Computed values

compound; space group; case; functional; remark; result
Ga5AuTe8; C2; Sb(Te) (site 2 of 4), 1 out of 16; PET-MAD-S 1.6+D3(BJ) (machine-learned potential); -; substitution energy 0.89 eV
BaIrCu; C2/m; Ca substituting for Ba, 1 in 12; DFT-PBEsol; -; density of states within about 0.4 eV of the Fermi level 0.514 states/eV per atom
MoTa6; I4/mmm; vanadium incorporated on the Ta sublattice (site 2 of 3), 1 out of 30; DFT-HSE06; -; substitution energy 0.11 eV
CdZn4SeTe4; Cm; neutral Te vacancy (site 4 of 4), 30-atom cell, from the pure elements; DFT-r2SCAN; -; defect formation energy 3.34 eV
Ir2FeW; P4/mmm; V(W)×, 32-atom supercell; PBEsol+DMFT; -; "largest lasting moment of a d shell in the paramagnet 1.011 μB; largest instantaneous moment of a d shell 2.024 μB"
Cr2Cu2Ba2Te5S; Pm; -; DFT-HSE06; doubtful: it includes the strain energy of another functional's geometry; energy of mixing from BaCuCrTe3 and BaCuCrS3 in the P21/m structure 24.18 meV/atom
ReSTe; P-1; two-dimensional crystal, 1 layer thick; rVV10; -; energy of formation -0.23 eV per atom
fluorite-type NiSi2 (311) surface; -; 9.8 Å thick; r2SCAN+rVV10; -; density of states within about 0.2 eV of the Fermi level 0.257 states/eV per atom
Hf3O; P6322; (11-20) surface, 5.5 Å film; HISS; doubtful: it includes the strain energy of another functional's geometry; surface energy 2.64 J/m²
Ag4Zn; C2/m; (100) surface, 9.5 Å film; DFT-HSE06; -; calculated band gap 0.00 eV
GaAl5In2TeSe3S4; Cm; -; rVV10; -; energy of mixing from In2Al5GaTe4S4 and In2Al5GaSe4S4 in the Cm structure 0.590 meV/atom
AuAgPdCr; Pmmm; -; DFT-HSE06; -; calculated band gap 0.00 eV
NiEuGe3 (100) surface; I4mm; 8.6 Å thick; DFT-HSE06; -; work function 4.21 eV
Au4Nb (001) surface; I4/mmm; 10.2 Å thick; DFT-PBEsol; -; work function 5.13 eV
OsMnTa2; P4/mmm; -; DFT-r2SCAN; -; "density of states within about 0.4 eV of the Fermi level 0.767 states/eV per atom; largest spin moment on one atom 0.000 μB"
Ti6Ta2Mo; P-3; -; PET-OMat-S (machine-learned potential); -; bulk modulus 129 GPa
AlAgYLa (110) surface; P4mm; 10.1 Å thick; r2SCAN+SOC; -; work function 3.09 eV
Ga2In3As2Sb3 (11-20) surface; R3m; 6.6 Å thick; DFT (LDA); -; electron affinity 4.63 eV
CoS2O6F2; P-3; two-dimensional crystal, 1 layer thick; rVV10; -; net moment 0.27 μB per atom
NiZn2Al6; P-62m; -; MACE-MPA-0 (machine-learned potential); -; "shear modulus (Hill average) 25.44 GPa; Young's modulus (Hill average) 68.77 GPa; elastic constant C11 131.6 GPa; elastic constant C12 58.98 GPa; elastic constant C13 68.72 GPa; elastic constant C33 74.32 GPa"
SnInAu; F-43m; -; DFT-PBEsol; -; "elastic constant C44 16.01 GPa; Poisson's ratio (Hill average) 0.395; longitudinal speed of sound in a polycrystal 3.134 km/s; transverse speed of sound in a polycrystal 1.305 km/s; elastic Debye temperature 152.4 K"
BiSn3In (100) surface; P21/m; 7.7 Å thick; DFT-PBEsol; -; "mean distance to the nearest neighbour 3.101 Å; distance between the film's outermost nuclei 6.610 Å; shortest distance between two atoms 3.033 Å"
PtCu5; P2/m; -; MEAM (force field); without LO-TO splitting; top optical phonon 216 cm⁻¹
IrRb4O4; C2/m; O(i)×, 36-atom cell, chemical potentials of the pure elements; DFT-HSE06; doubtful: it includes the strain energy of another functional's geometry; defect formation energy 0.03 eV
Co2Fe9Mn; P4/mmm; V(Fe)× (site 1 of 4), 24-atom supercell; DFT-PBEsol; -; "density of states within about 0.4 eV of the Fermi level 0.986 states/eV per atom; spin polarisation near the Fermi level 13.07 %; net spin moment of the cell 47.49 μB; largest spin moment on one atom 2.651 μB"
Ti4C2GeSn (11-20) surface; P-6m2; 4.7 Å thick; DFT-HSE06; -; calculated band gap 0.00 eV
SnIn2Au2Pd3; R3m; Pt(Pd) (next to 4 Au, 4 In and 3 Pd), 16.7% Pt doping; DFT-r2SCAN; -; density of states within about 0.4 eV of the Fermi level 0.345 states/eV per atom
Pb8SSe3Te4; R-3m; neutral Pb vacancy (next to 3 Se and 3 Te), 32-atom cell; DFT (LDA); -; "calculated widest gap near the Fermi level 0.232 eV; calculated gap between filled and empty levels 0.000 eV"
Al2Ga2AsSb3; Pm; Pb(Ga) (site 4 of 4), 1 out of 8; DFT-HSE06; -; "calculated widest gap near the Fermi level 0.263 eV; calculated gap between filled and empty levels 0.000 eV"
ThK4O4 (010) surface; C2/m; 5.6 Å thick; DFT-PBEsol; -; surface energy 0.70 J/m²
HfTiMoSi6; P2; neutral Si-on-Ti antisite, 36-atom cell; DFT-HSE06; -; density of states within about 0.4 eV of the Fermi level 0.248 states/eV per atom
Ni4Fe5Mn; Pmmm; -; DFT-PBEsol; doubtful; "longitudinal speed of sound in a polycrystal 6.369 km/s; transverse speed of sound in a polycrystal 3.598 km/s; elastic Debye temperature 541.0 K"